MACE-MPA-0 (machine-learned potential) predicts that Cd3MnS2Se2 (space group R-3m) has a Hill shear modulus of 26.73 GPa, a Young's modulus (Voigt–Reuss–Hill average) of 70.75 GPa, an elastic constant C11 of 104.2 GPa, an elastic constant C12 of 48.20 GPa, an elastic constant C13 of 48.64 GPa and an elastic constant C33 of 101.4 GPa.